Simulation summary

Crystal	Case	Functional	Remark	0/-2 CTL referenced to the VBM of amorphous HfO2 [eV]
Mg replacing Hf near the interface of an amorphous HfO2 layer on amorphous SiO2	within a-SiO2, 0.2 Å beyond interface 2, first shell of 7 O	r²SCAN	one site in one model; includes a wider rearrangement of the stack; involves a charge at which the stack's own anions bond to each other; not converged with the cell's size; the same calculation in HSE06 missed its lab check	0.56